DFT results

| compound | space group | case | theory | result |
|---|---|---|---|---|
| ScSbO3 | R3m | on the lattice of InSbO3 | PBE0 | calculated electronic band gap 5.45 eV |
| rhombohedral ordered Ga0.4Sc0.6N | R3m | - | HSE12+SOC | calculated electronic band gap 3.68 eV |
| tetragonal Bi3GaHf2 | P-4m2 | (001) in-plane biaxial strain of -4.5% | WC | cell volume per atom 22.5 Å3/atom |
| tetragonal AuTa | P4/mmm | - | HISS | softest optical mode frequency at q = 0 (negative if unstable) 111.6 cm⁻¹ |